DFT results

Within HSE06, Tc2PbBaO8 (C2/m, no. 12) is found to have a size of the largest magnetic moment inside any technetium atomic sphere of 0.42 μ_B and a size of the largest magnetic moment inside any oxygen atomic sphere of 0.10 μ_B.

Within r2SCAN+rVV10, AlInZnTe2Se2 (C2, no. 5) is found to have a Te 5s electron count per atom (filled states) of 1.7, a VBM-referenced center of mass of the occupied Te 5s partial DOS of -10.90 eV, a Te 5p electron count per atom (filled states) of 4.5, a VBM-referenced center of mass of the occupied Te 5p partial DOS of -2.35 eV, a Se 4p electron count per atom (filled states) of 4.7 and a VBM-referenced center of mass of the occupied Se 4p partial DOS of -2.82 eV.

Ti4Rb2H3F21 (P-1, no. 2) was studied in r2SCAN, where its ΔE_hull equals 0.0 meV/atom, its cohesive energy per atom equals 4.76 eV/atom and its calculated density equals 2.84 g cm⁻³.

Within r2SCAN, MnVAs2 (Pnnm, no. 58) is found to have a magnitude of CQ(Mn) of 29.1 MHz, a highest pure quadrupole resonance frequency of manganese of 8.40 MHz, a Vzz at the As nucleus of -7.74 ×10²¹ V/m², a (Vxx − Vyy)/Vzz at the As site of 0.77, a magnitude of CQ(As) of 58.2 MHz and a highest pure quadrupole resonance frequency of arsenic of 31.9 MHz.

Within r2SCAN, Zn5Pd5Y2 (Pmmm, no. 47) is found to have a ħω_p of 5.10 eV, a root-mean-square Fermi velocity of 6.11 ×10⁵ m/s, a ρ0λ product of 12.6 ×10⁻¹⁶ Ω m², an ωp,min of 4.37 eV, a maximum plasma energy ħω_p of 6.23 eV and an electrical resistivity times electron mean free path (ρ·λ) for transport along the best axis of 8.62 ×10⁻¹⁶ Ω m².

Within r2SCAN, YAgZn2 (Fm-3m) is found to have a modulus of elasticity in shear of 30.2 GPa, a Young's modulus E of 80.9 GPa, a lateral contraction ratio ν of 0.34, a calculated density of 7.43 g cm⁻³, a B of 82.9 GPa and a universal elastic anisotropy index of 0.41.

Within HSE06, UPaCo2O8 (I-4m2, no. 119) is found to have a size of the largest magnetic moment inside any cobalt atomic sphere of 2.92 μ_B, a size of the largest magnetic moment inside any oxygen atomic sphere of 0.16 μ_B and a size of the largest magnetic moment inside any uranium atomic sphere of 0.11 μ_B.

CuSnAsSe3 (P21/m) was studied in r2SCAN, where its VBM-referenced center of mass of the occupied As 4s partial DOS equals -10.70 eV, its As 4p electron count per atom (filled states) equals 2.8, its Se 4p electron count per atom (filled states) equals 4.5 and its VBM-referenced center of mass of the occupied Se 4p partial DOS equals -3.22 eV.